Computed values

Formula  Case  Method  Remark  Result
pristine W(110)  reaction [C4H11OSi]* + Hf(NMe2)4 → NMe2* + [C4H11OSi]Hf(NMe2)3* (Hf(NMe2)4 = tetrakis(dimethylamido)hafnium) at a full inhibitor layer of methoxytrimethylsilane (bound by SiMe3(OMe) → SiC4H11O* + ½ H2; 2.7 per nm²), surface cell area 1.48 nm²  optB88-vdW//r²SCAN+rVV10  not checked against measurements; an unconfirmed saddle  transition-state energy (relative to the separated reactants) 1.26 eV; activation barrier (from the adsorbed state) 2.06 eV
amorphous Al2O3 surface bearing 7.2 OH groups per nm²  reaction O-H* + MoO2Cl2 → O-MoO2Cl* + HCl at a full inhibitor layer of butyl(dimethylamino)dimethylsilane (bound by SiMe2(nBu)(NMe2) + H* → SiC6H15* + C2H7N; 2.7 per nm²), surface cell area 1.11 nm²  optB88-vdW//r²SCAN+rVV10  not checked against measurements; one patch of a glass that a learned potential made; the slab has a lower form  transition-state energy (relative to the separated reactants) 1.26 eV; activation barrier (from the adsorbed state) 1.83 eV; reaction energy (from the separated reactants to the adsorbed products) 1.02 eV; reaction energy (from the separated reactants to the separated products) 0.80 eV
(101) surface of α-cristobalite SiO2 with 4.9 single Si-OH groups per nm²  reaction O-[C3H9Si]* + MoO2Cl2 → O-MoOCl2(O[C3H9Si])* at a full inhibitor layer of (dimethylamino)trimethylsilane (bound by SiMe3(NMe2) + H* → SiC3H9* + C2H7N; 2.5 per nm²), less one molecule per cell,, surface cell area 1.63 nm²  ωB97M-V//r²SCAN+rVV10  not checked against measurements  transition-state energy (relative to the separated reactants) 1.46 eV; activation barrier (from the adsorbed state) 2.20 eV; reaction energy (from the separated reactants to the adsorbed products) -0.41 eV
a-Si3N4 with 4.3 NH2/nm² and 4.3 NH/nm²  reaction [CHO2]* + HfCl4 → Cl* + [CHO2]HfCl3 at a full inhibitor layer of HCOOH (bound by HCOOH + NH2* → CHO2* + NH3; 4.3 per nm²), surface cell area 1.16 nm²  optB88-vdW//r²SCAN+rVV10  not checked against measurements; its edge-sharing tetrahedra may be unusually reactive; one patch of a glass that a learned potential made; the slab has a lower form  transition-state energy (relative to the separated reactants) 0.43 eV; activation barrier (from the adsorbed state) 2.00 eV; reaction energy (from the separated reactants to the adsorbed products) -0.80 eV; reaction energy (from the separated reactants to the separated products) 0.24 eV
a-SiOCN (11 at.% H, Si40O40N18C10H14 supercell)  reaction Si-N + HCl → Si-Cl + H-N of one molecule with one Si-N bond, one site chosen for a low-lying product: 1.75 Å bond, attacked Si with 2 O and 2 N neighbors, leaving N with 3 Si neighbors, angles to the bond 125° and 126°  PBE0-D3(BJ) on r²SCAN+rVV10 geometries  barely checked against measurements; the glass is a bond-switching model; probably about 0.2 eV too low, to judge by coupled cluster on molecules; the highest of 2 saddles  transition-state energy (relative to the free gas and the empty glass) 0.35 eV; activation barrier (from the molecule's lowest state beside the bond) 0.87 eV
pristine Mo(110)  reaction Mo(NtBu)2(NMe2)2 → Mo(NtBu)(NMe2)2* + NtBu* (Mo(NtBu)2(NMe2)2 = bis(tert-butylimido)bis(dimethylamido)molybdenum) at a full inhibitor layer of butanal (bound by butanal → C4H7O* + ½ H2; 5.9 per nm²), less one molecule per cell,, surface cell area 1.54 nm²  optB88-vdW//r²SCAN+rVV10  not checked against measurements; a structure isn't fully relaxed; a surface atom is drawn up, over an unknown barrier; from a constrained structure, not a true saddle; its electronic state is in doubt  transition-state energy (relative to the separated reactants) 5.56 eV; activation barrier (from the adsorbed state) 6.57 eV; shift of the transition-state energy by the inhibitor (inhibited less uninhibited surface, each at its best site) 9.78 eV
amorphous TiO2 surface bearing 4.1 OH groups per nm²  reaction Ru(tmm)(CO)3 → Ru(tmm)(CO)2* + CO (Ru(tmm)(CO)3 = tricarbonyl(trimethylenemethane)ruthenium) at a full inhibitor layer of 3-hexyne (bound by hexyne + H* → C6H11*; 2.7 per nm²), less one molecule per cell,, surface cell area 1.46 nm²  ωB97M-V//r²SCAN+rVV10  not checked against measurements; an unconfirmed saddle; one patch of a glass that a learned potential made  transition-state energy (relative to the separated reactants) 0.83 eV; activation barrier (from the adsorbed state) 1.61 eV
organosilicate glass (SiCOH) with CH3/Si = 2/3 (Si27C18O45H54 model)  reaction Si-O + NH3 → Si-NH2 + H-O of one molecule with one Si-O bond, scission of a representative 1.63 Å bond, with 3 O and 1 C around the attacked silicon and 2 Si subtending 148° at the leaving oxygen  rev-vdW-DF2 on r²SCAN+rVV10 geometries  barely checked against measurements; the glass is a bond-switching model; probably about 0.2 eV too low, to judge by coupled cluster on molecules  transition-state energy (relative to the free gas and the empty glass) 1.74 eV; activation barrier (from the molecule's lowest state beside the bond) 1.83 eV